DFT results

Calculations on a shorted capacitor of wurtzite Al0.75Sc0.25N (0001) between Si-ended CoSi2(111) electrodes (8 cation planes thick, ordered alloy with zigzag chains of the rarer cation, fluorite-type CoSi2 strained to fit the film, abrupt single-domain model, at the interface that the polarization points away from) with r2SCAN+rVV10 (remark: not checked against measurements; an electrode reconstructed) yield an areal density of Al(film)–Si(electrode) contacts of 5.6 per nm², a length of the shortest contact between aluminum in the film and silicon in the electrode of 2.71 Å, an average Al–Si contact length (Al in the film, Si in the electrode) of 2.73 Å, an areal density of Sc(film)–Si(electrode) contacts of 2.8 per nm², a length of the shortest contact between scandium in the film and silicon in the electrode of 2.72 Å and an average Sc–Si contact length (Sc in the film, Si in the electrode) of 2.72 Å.
With r2SCAN+rVV10, we obtain for a shorted parallel-plate capacitor made of (0001)-oriented WZ Al0.75Y0.25N and (111)-oriented, silicon-terminated CoSi2 electrodes (8 cation planes thick, ordered alloy with zigzag chains of the rarer cation, fluorite-type CoSi2 strained to fit the film, abrupt single-domain model, at the interface that the polarization points away from) (remark: not checked against measurements; an electrode reconstructed) an areal density of Al(film)–Si(electrode) contacts of 5.4 per nm², a length of the shortest contact between aluminum in the film and silicon in the electrode of 2.73 Å, an average Al–Si contact length (Al in the film, Si in the electrode) of 2.75 Å, an areal density of Y(film)–Si(electrode) contacts of 5.4 per nm², a length of the shortest contact between yttrium in the film and silicon in the electrode of 2.84 Å and an average Y–Si contact length (Y in the film, Si in the electrode) of 3.18 Å.